Task: estimate the PET-OMat-S (machine-learned potential) result for Zr4PtZn (C2/m) (remark: without LO-TO splitting).
Answer: highest-frequency Γ mode without LO–TO splitting 213 cm-1